Formula	Space group	Method	Result
HfTiCu4Al2	P4/mmm	r²SCAN	plasma frequency 4.98 eV; rms Fermi velocity 6.20 ×10⁵ m/s; resistivity times mean free path 12.6 ×10⁻¹⁶ Ω m²; lowest plasma frequency 4.88 eV; highest plasma frequency 5.16 eV; resistivity times mean free path along best axis 11.7 ×10⁻¹⁶ Ω m²
Ti₄CN₂	Cmcm, no. 63	r²SCAN	resistivity times mean free path along worst axis 43.3 ×10⁻¹⁶ Ω m²
Bi5FeTi3O15	Cm	r2SCAN+U	hole mass (along b) 0.59 m_e; hole mass (along a) 1.1 m_e
TiPt₂Cu	Pmmn, no. 59	r²SCAN	quadrupole coupling size (Cu) 16.7 MHz; highest NQR line (Cu) 8.38 MHz
La₆AlBi	P4/mmm, no. 123	r²SCAN	volume 31.9 Å³/atom
LaScCu2	P4/mmm	r²SCAN	volume 20.1 Å³/atom
Ba₂ZrTcO₆	Fm3̄m, no. 225	HSE	computed least direct gap 2.50 eV
Zr₅MoRu₄	P4/mmm, no. 123	r²SCAN	bulk modulus 184 GPa
SrScPt	P4/nmm	r²SCAN	mean Bader basin volume (Sr) 23.4 Å³; mean Bader basin volume (Sc) 12.4 Å³; mean Bader basin volume (Pt) 45.6 Å³
La2Ni3AgAs4	P-4m2	r²SCAN	mean Bader charge (La) 1.59 e; mean Bader charge (Ni) -0.11 e; mean Bader charge (Ag) -0.11 e; mean Bader charge (As) -0.69 e
Y₄Rh₇Sn₆	Im3̄m, no. 229	r²SCAN	nearest neighbours (Rh–Sn) 2.70 Å; nearest neighbours (Y–Rh) 3.09 Å
Sc₂AuAs	Cmcm, no. 63	r²SCAN	wavelength (dip in reflectance) 710 nm; reflectance (dip in reflectance) 42 %